{"compound": "Al4Ca", "space_group": "I4/mmm", "system": "Al vacancy, the 4e Al site", "method": "RPBE + dilute-defect thermodynamics", "remark": "not checked against measurements", "effective defect formation energy in the stoichiometric compound at low temperature [eV]": 0.56}
{"compound": "Al6Re", "space_group": "Cmcm", "system": "Al vacancy, the 8g Al site", "method": "PBEsol + dilute-defect thermodynamics", "remark": "not checked against measurements", "effective defect formation energy in the stoichiometric compound at low temperature [eV]": 2.28}
{"compound": "Al8Mo3", "space_group": "C2/m", "system": "Mo vacancy, Wyckoff position 4i of Mo, β = 101° setting", "method": "r2SCAN + dilute-defect thermodynamics", "remark": "not checked against measurements", "effective defect formation energy in the stoichiometric compound at low temperature [eV]": 2.07}
{"compound": "Ni2Al3", "space_group": "P-3m1", "system": "Al vacancy, 2d Wyckoff site of Al", "method": "r2SCAN + dilute-defect thermodynamics", "remark": "not checked against measurements", "effective defect formation energy in the stoichiometric compound at low temperature [eV]": 3.00}
{"compound": "Rh2Si", "space_group": "Pnma", "system": "Si vacancy", "method": "PBEsol + dilute-defect thermodynamics", "remark": "not checked against measurements", "effective defect formation energy in the stoichiometric compound at low temperature [eV]": 1.76}
{"compound": "W5Si3", "space_group": "I4/mcm", "system": "W vacancy, W 4b site", "method": "RPBE + dilute-defect thermodynamics", "remark": "not checked against measurements", "effective defect formation energy in the stoichiometric compound at low temperature [eV]": 0.38}
{"compound": "ScAl", "space_group": "Pm-3m", "system": "Sc self-interstitial, forcing a single Al atom off its regular site", "method": "PBEsol + dilute-defect thermodynamics", "remark": "not checked against measurements; may not be converged with the cell's size; may depend on the cell's size; it's magnetic in only some functionals", "effective defect formation energy in the stoichiometric compound at low temperature [eV]": 4.20}
{"compound": "ScSi", "space_group": "Cmcm", "system": "Sc-on-Si antisite defect", "method": "r2SCAN + dilute-defect thermodynamics", "remark": "not checked against measurements", "effective defect formation energy in the stoichiometric compound at low temperature [eV]": 4.20}
{"compound": "Mo5Si3", "space_group": "I4/mcm", "system": "Mo vacancy, the 16k Mo site", "method": "RPBE + dilute-defect thermodynamics", "remark": "not checked against measurements", "effective defect formation energy in the stoichiometric compound at low temperature [eV]": 1.76}
{"compound": "Al2Ca", "space_group": "Fd-3m", "system": "Ca vacancy", "method": "r2SCAN + dilute-defect thermodynamics", "remark": "not checked against measurements", "effective defect formation energy in the stoichiometric compound at low temperature [eV]": 1.45}
{"compound": "Al3Ta", "space_group": "I4/mmm", "system": "Al self-interstitial, D0₂₂ phase", "method": "RPBE + dilute-defect thermodynamics", "remark": "not checked against measurements; a host atom left its site as it relaxed; may not be converged with the cell's size", "effective defect formation energy in the stoichiometric compound at low temperature [eV]": 3.91}
{"compound": "AuAl", "space_group": "P2_1/m", "system": "Al-on-Au antisite defect, Au(2e) site, first neighbor Al at 2.59 Å, monoclinic β = 92°", "method": "r2SCAN + dilute-defect thermodynamics", "remark": "not checked against measurements", "effective defect formation energy in the stoichiometric compound at low temperature [eV]": 0.89}
{"compound": "Zr2Si", "space_group": "I4/mcm", "system": "Zr vacancy", "method": "r2SCAN + dilute-defect thermodynamics", "remark": "not checked against measurements; it's magnetic in only some functionals", "effective defect formation energy in the stoichiometric compound at low temperature [eV]": 3.81}
{"compound": "Pd2Si", "space_group": "P-62m", "system": "Si self-interstitial", "method": "PBEsol + dilute-defect thermodynamics", "remark": "not checked against measurements; the crystal distorts easily, so it may depend on the cell; a host atom left its site as it relaxed; may not be converged with the cell's size; may depend on the cell's size", "effective defect formation energy in the stoichiometric compound at low temperature [eV]": 0.92}
{"compound": "OsSi", "space_group": "Pm-3m", "system": "Os-on-Si antisite defect", "method": "r2SCAN + dilute-defect thermodynamics", "remark": "not checked against measurements", "effective defect formation energy in the stoichiometric compound at low temperature [eV]": 4.53}
{"compound": "PdSi", "space_group": "Pnma", "system": "Si vacancy", "method": "PBEsol + dilute-defect thermodynamics", "remark": "not checked against measurements", "effective defect formation energy in the stoichiometric compound at low temperature [eV]": 0.95}